DFT results

Within hybrid DFT (HSE06), SrTi(PO4)2 (space group C2/m) is found to have a computed lowest direct bandgap of 4.35 eV and a computed E_gap with SO coupling of 4.35 eV. In the lab, SrTi(PO4)2 (phase not stated) shows an optical gap of 3.6 eV (UV absorption edge, UV-Vis absorption).

Within DFT (r2SCAN), magnesium tantalate (MgTa2O6) (space group Pbcn, No. 60) is found to have an average Bader volume per Mg atom of 4.7 Å3, an average Bader volume per Ta atom of 9.3 Å3 and an average Bader volume per O atom of 13.1 Å3.

Ba2CuMo2F14 (space group C2/c, No. 15) was studied in r²SCAN+U, where its average volume per atom equals 15.2 Å³ per atom.

Within DFT (r2SCAN), Mg4PdGa (space group C2/c) is found to have an imaginary part of the interband dielectric function at 0.5 eV of 122, an imaginary part of the interband dielectric function at 0.75 eV of 75, an imaginary part of the interband dielectric function at 1 eV of 57, an imaginary part of the interband dielectric function at 1.25 eV of 39, an imaginary part of the interband dielectric function at 1.5 eV of 27 and an imaginary part of the interband dielectric function at 2 eV of 17.

LaPt2Ga (space group P63/mmc) was studied in DFT (r2SCAN), where its unscreened free-carrier plasma energy ħω_p equals 4.96 eV, its lowest of the three principal unscreened plasma energies equals 4.26 eV, its lowest plasmon excitation energy equals 12.29 eV, its Q_LSP (−ε′/ε″) at 633 nm equals 0.30, its solar absorptivity of the opaque material equals 40 % and its T_vis of a 10 nm film equals 39 %.

MgPd6Sb2 (space group C2/m, No. 12) was studied in DFT (r2SCAN), where its second-order elastic constant C44 equals 47.5 GPa, its second-order elastic constant C55 equals 29.0 GPa, its second-order elastic constant C66 equals 42.8 GPa, its second-order elastic constant C15 equals 20.2 GPa, its second-order elastic constant C25 equals 12.1 GPa and its second-order elastic constant C35 equals -14.8 GPa.

Within DFT (r2SCAN), Fe2Ni7 (space group P-62m, No. 189) is found to have a magnetic moment per atom of 1.17 μB per atom.

KBaB5O9 (space group P21/c) was studied in DFT (r2SCAN), where its formation energy from the elements equals -2.74 eV per atom.

Within DFT (r2SCAN), Ca3Pt2Sn7 (space group Cmmm, No. 65) is found to have an imaginary part of the interband dielectric function at 3 eV of 16 and an imaginary part of the interband dielectric function at 5 eV of 5.9.

Within DFT (r2SCAN), Fe5Rh6Pt (space group Cmmm) is found to have an absolute local spin moment on Pt including SOC of 0.23 μB and a total spin moment (SOC included) of 22.80 μB per formula unit.

Within r²SCAN+rVV10 shifted to the HSE06 gap, BiCmBr6 (space group C2, No. 5) is found to have a refractive index in the long-wavelength limit of 2.04, a high-frequency dielectric constant of 4.15, a 589 nm refractive index of 2.11, a birefringence in the long-wavelength limit of 0.044, an optical birefringence at 589 nm of 0.050 and an Abbe's number of 20.

CsYbTe4 (space group P4/nbm, No. 125) was studied in r²SCAN+rVV10, where its free-carrier plasma frequency equals 1.42 eV, its rms band velocity at the Fermi level equals 1.96 ×10⁵ m/s, its resistivity–mean free path product (ρλ) equals 80.6 ×10⁻¹⁶ Ω m², its lowest free-carrier plasma energy equals 0.05 eV, its ħω_p (max) equals 1.74 eV and its best-axis ρλ equals 53.8 ×10⁻¹⁶ Ω m².

Sr3Ir7Ga2 (space group R-3m, No. 166) was studied in DFT (r2SCAN), where its computed E_gap with SO coupling equals 0.00 eV.

Within DFT (r2SCAN), RhSi4 (space group P3121) (remark: metallic, and in good metals electrons carry most of the heat) is found to have a bulk modulus divided by modulus of rigidity of 2.05, a longitudinal sound velocity of 7.00 km s⁻¹, a transverse acoustic velocity of 3.80 km s⁻¹, an average sound speed v_avg of 4.24 km s⁻¹, a Debye temperature of 510 K and a minimum phonon thermal conductivity of 1.3 W m⁻¹ K⁻¹.

Within DFT (r2SCAN), CaAuGa3 (space group Cmcm, No. 63) is found to have an average QTAIM charge of Ca of 1.43 e, an average QTAIM charge of Au of -1.31 e and an average QTAIM charge of Ga of -0.04 e.

Li5Hg4Pb (space group P4/mmm, No. 123) was studied in DFT (r2SCAN), where its hyperbolic bandwidth equals 0.00 eV and its mean imaginary dielectric constant ε₂ due to interband transitions at wavelengths of 800 to 2500 nm equals 41.

RuRhPd2 (space group R3m) was studied in DFT (r2SCAN), where its average Bader volume per Ru atom equals 13.7 Å3, its average Bader volume per Rh atom equals 14.0 Å3 and its average Bader volume per Pd atom equals 14.7 Å3.

La2Cu2SnSi (space group P-6m2, No. 187) was studied in DFT (r2SCAN), where its second-order elastic constant C11 equals 144 GPa, its second-order elastic constant C12 equals 51.7 GPa, its second-order elastic constant C13 equals 59.4 GPa, its second-order elastic constant C33 equals 86.9 GPa and its second-order elastic constant C44 equals 43.5 GPa.

Within DFT (r2SCAN), Sc3TiPt12 (space group P4/mmm, No. 123) is found to have a density of states at the Fermi level of 0.59 per eV per atom.

Cs3K2IrO6 (space group C2/m, No. 12) was studied in DFT (r2SCAN), where its average QTAIM charge of Cs equals 0.83 e, its average QTAIM charge of K equals 0.84 e, its average QTAIM charge of Ir equals 2.37 e and its average QTAIM charge of O equals -1.09 e.

Ta2Ni3Ge (space group P63/mmc, No. 194) was studied in DFT (r2SCAN), where its Ta local moment equals 0.47 μB and its Ni local moment equals 0.59 μB.

Within r²SCAN+rVV10, CsHgInI4 (space group P21/m) is found to have an average Bader volume per Cs atom of 40.9 Å3, an average Bader volume per Hg atom of 44.0 Å3, an average Bader volume per In atom of 21.7 Å3 and an average Bader volume per I atom of 52.0 Å3.

Within DFT (r2SCAN), Y3Co2Si4 (space group C2/m, No. 12) is found to have a worst-axis resistivity scaling figure of merit ρ0 × λ of 53.9 ×10⁻¹⁶ Ω m².

Rb2ScGaBr6 (space group R-3, No. 148) was studied in hybrid DFT (HSE06), where its computed VBM–CBM gap equals 3.35 eV.

Within DFT (r2SCAN), Ba2Mg5Zn3 (space group Ibam) is found to have a formation energy from the elements of -0.09 eV per atom.

Within DFT (r2SCAN), TaAlGe (space group F222, No. 22) is found to have a free-carrier plasma frequency of 4.55 eV, an rms band velocity at the Fermi level of 6.45 ×10⁵ m/s, a resistivity–mean free path product (ρλ) of 16.3 ×10⁻¹⁶ Ω m², a lowest free-carrier plasma energy of 4.45 eV, a ħω_p (max) of 4.71 eV and a best-axis ρλ of 15.8 ×10⁻¹⁶ Ω m².

Within r²SCAN+rVV10, C8H11FN6O7 (space group Cc, No. 9) is found to have a convex hull distance ΔE_hull of 228 meV/atom, an atomization energy per atom of 4.69 eV per atom and a theoretical density of 1.83 g/cc.

Within DFT (r2SCAN), Zr3NiRhAuAl3 (space group P-6, No. 174) is found to have a free-carrier plasma frequency of 2.95 eV, an rms band velocity at the Fermi level of 4.71 ×10⁵ m/s, a resistivity–mean free path product (ρλ) of 27.5 ×10⁻¹⁶ Ω m², a lowest free-carrier plasma energy of 0.73 eV, a ħω_p (max) of 5.01 eV and a best-axis ρλ of 9.66 ×10⁻¹⁶ Ω m².

Within DFT (r2SCAN), Sr3Ag7Ga2 (space group R-3m, No. 166) is found to have a lightness (L*) of 89, a CIELAB a* of 0.00, a yellowness (b*) of 4 and a CIELAB chroma C* of 4.

titanium dioxide (TiO2) (space group Pnma, No. 62) was studied in DFT (r2SCAN), where its r²SCAN bandgap excluding SOC equals 3.56 eV. Experimentally, TiO2 (anatase, I41/amd) has a band gap of 3.21 eV (indirect).

RbAgPdF5 (space group Imma, No. 74) was studied in DFT (r2SCAN), where its average QTAIM charge of Rb equals 0.93 e, its average QTAIM charge of Ag equals 1.15 e, its average QTAIM charge of Pd equals 1.22 e and its average QTAIM charge of F equals -0.66 e.

Rb2Ag2SiS4 (space group C2/c, No. 15) was studied in r²SCAN+rVV10 shifted to the HSE06 gap, where its refractive index at 589 nm normal to the bc plane equals 2.13, its refractive index along the b axis at 589 nm equals 2.19 and its refractive index for 589 nm light polarised parallel to the c-axis equals 2.26.